Simulation summary

AlH2I adsorbed on Al-terminated D023-ZrAl3(110) was studied in rev-vdW-DF2, where its shortest aluminum-aluminum bond from adsorbate to surface equals 2.64 Å, its shortest Al-Zr distance (adsorbate Al, surface Zr) equals 2.82 Å, its shortest H-Al distance (adsorbate H, surface Al) equals 1.77 Å, its length of the Al–H bond in the adsorbed state equals 1.78 Å and its length of the Al–I bond in the adsorbed state equals 2.56 Å.